CaFe2O4-type La2BaO4 by DFT (r2SCAN) (remark: with a line 95% as strong at 342 cm⁻¹) → frequency of the most intense Raman mode above 50 cm⁻¹ 321 1/cm